Simulation summary

gaseous SiCpCl2, name: dichloro(cyclopentadienyl)silicon; ωB97X-D3(BJ); shortest distance from the central silicon atom to a ligand carbon atom: 1.894 Å; maximum centre-to-ligand Si–C distance: 3.531 Å; r(Si-Cl) (center to ligand): 2.057 Å; Cl–Si–Cl angle: 108 degrees; θ(Cl-Si-Cp): 120 degrees
gaseous SiCpCl⁻, doublet, rearranged, anion of: chloro(cyclopentadienyl)silicon; ωB97X-D3(BJ); minimum interatomic separation between Si and C: 2.056 Å; silicon–chlorine distance: 2.241 Å